Q: What does PBE give for the GeSiO4(110) surface (No. 109) (6.5 Å thick film)?
A: The valence band maximum below the vacuum level is 8.41 eV.

Task: estimate the r2SCAN result for the (110) surface of cubic SrF2 (Fm-3m) (8.2 Å film).
Answer: surface energy 0.64 J m⁻²
In the lab, SrF2 (fluorite, Fm-3m) shows a surface energy of 0.356 J/m² (controlled cleavage).